Computed values

Compound, Symmetry, Functional, Result
CuPt₂Fe, "I4/mmm, #139", r2SCAN, formation enthalpy -0.3 eV atom⁻¹
ScRh2Pt, P4/mmm, r2SCAN, shear modulus 107 GPa; elastic modulus 275 GPa; transverse contraction ratio 0.28; ρ 12.3 g/cm3; bulk modulus B 211 GPa; universal elastic anisotropy (A_U) 0.47
NaSn2(PO4)3, R-3c, r2SCAN, formation enthalpy -2.3 eV atom⁻¹
CrBe₂RbF₈, "R-3, #148", r2SCAN+U, minimum beryllium–fluorine bond distance d_min 1.48 Å; minimum chromium–fluorine bond distance d_min 1.91 Å; minimum rubidium–fluorine bond distance d_min 2.90 Å
V₂TaO₆, "P1, #1", r2SCAN+U shifted to the HSE06 gap, calculated E_onset − E_g 0.04 eV; photon energy at which the direct absorption coefficient reaches 10 μm⁻¹ 2.75 eV; direct absorption coefficient at 589 nm 0.00 per μm; ideal PCE at 0.5 μm absorber thickness (direct transitions only) 11.6 %
C₄H₁₈N₂O₉P₂Zn, "P-1, #2", r2SCAN+rVV10, shear modulus 10.5 GPa; elastic modulus 28.0 GPa; transverse contraction ratio 0.34; ρ 1.98 g/cm3; bulk modulus B 27.9 GPa; universal elastic anisotropy (A_U) 1.6
Ga₄MnHgS₈, "P-4, #81", r2SCAN, mean local plus induced spin moment per Mn atom 5 Bohr magnetons
Au₂AgMg, "I-4m2, #119", r2SCAN, K_0 114 GPa
BaAl2, P6/mmm, r2SCAN, ε′(633 nm) 5.0; absorptive part ε_2 of the complex permittivity for 633 nm light 4.2
AmBa₂S₆, "P4₂/nmc, #137", HSE06, calculated lowest direct bandgap 0.85 eV
MnRbAs₂O₇, "P-1, #2", r2SCAN+U, electron effective mass 1.40 m₀
BiAu₂Ca₈, "C2/m, #12", r2SCAN, energy width ΔE of the hyperbolic window 0.00 eV; average interband contribution to Im(ε) in the 800–2500 nm range 31